Simulation summary

When the band of the symmetric Ge-H stretch of GeH3 bonded to Ge (one mode per cell) at the reacting site after the step Ge2H6(g) → GeH3* + GeH3* (at neighbouring atoms of two dimers in one row (bare Si and bare Ge)) on Si(001)-(2×1):H surface (termination intact outside the sites involved) (in-plane cell area of 2.4 nm²) is calculated with rev-vdW-DF2 (remark: the product may have lower forms), the harmonic wavenumber is 2036 cm-1. When an O vacancy next to interstitial H (V(O)–Hᵢ) in theta-Al₂O₃ [C2/m] (charge -1, at a 3-fold site of O, Cs symmetry, local vibrational mode: the 3rd highest of 3, a bend or wag of H across its bonds to Al and Al) is calculated with HSE06 at r²SCAN's lattice, the harmonic wavenumber is 1165 cm-1. When the band of the O-H stretch of OH bonded to Hf (the 3rd highest in wavenumber of 3 such; one mode per cell) at the reacting site before the step Hf-O-H* + HfCl4 → Hf-O-HfCl3* + HCl (earlier: HfCl4 binds at O-H and loses Cl as HCl, then H2O replaces the grafted group's Cl with OH, releasing HCl (three times)) on α-cristobalite SiO2(101) with 4.9 single silanols per nm² (1.6 nm² cell) is calculated with DFT-PBEsol (remark: such values missed their lab check in r2SCAN+rVV10), the harmonic wavenumber is 3709 cm-1. We ran DFT-PBEsol on the band of the N-C stretch of CH2 bonded to C and N (mixed with the N-C stretch of CH3 bonded to N; skeletal bend at Hf bonded to five N; one mode per cell) at the reacting site after the step N-H* + Hf(NEtMe)4 → N-Hf(NEtMe)3* + HNEtMe on NH₂/H-terminated AlN(10-10) (one NH₂ on each surface Al, one H on each surface N) (in-plane cell area of 0.9 nm²) (remark: the product may have lower forms) and found that its harmonic wavenumber is 1165 cm-1. We ran DFT-r2SCAN on substitutional P on the Si site next to substitutional P on the Si site (P(Si)–P(Si)) in beta-Si₃N₄ [P6₃/m] (charge 0, Cs symmetry, local vibrational mode: the highest of 4, mainly a stretch of N-P) and found that its harmonic wavenumber is 1263 cm-1 and its harmonic wavenumber (¹⁵N in place of ¹⁴N at an N 1.54 Å from the defect's P) is 1232 cm-1. We ran DFT-r2SCAN on interstitial H next to interstitial H (Hᵢ–Hᵢ) in m-HfO₂ (charge 0, C1 symmetry, local vibrational mode: the 4th highest of 4, mainly a rattling of the whole H2 molecule) and found that its harmonic wavenumber is 971 cm-1. We ran r²SCAN+rVV10 on the band of the symmetric Si-C stretch of CH3 bonded to Si (one mode per cell) at the reacting site after the step O-H* + SiMe3(NMe2) → O-SiMe3* + HNMe2 on Ge(100)-(2×1) with coadsorbed OH and H (one pair per dimer, all OH along one edge of the dimer row) (in-plane cell area of 1.3 nm²) (remark: the product may have lower forms) and found that its harmonic wavenumber is 632 cm-1. We ran ωB97X-D3(BJ) on gaseous YF3⁺ (doublet, cation of: yttrium trifluoride) and found that its harmonic wavenumber (mode 1 of 6 in ascending order) is 90 cm-1, its harmonic wavenumber (mode 2 of 6 in ascending order) is 104 cm-1, its harmonic wavenumber (mode 3 of 6 in ascending order) is 301 cm-1, its harmonic wavenumber (mode 4 of 6 in ascending order) is 362 cm-1, its harmonic wavenumber (mode 5 of 6 in ascending order) is 549 cm-1 and its harmonic wavenumber (mode 6 of 6 in ascending order) is 685 cm-1.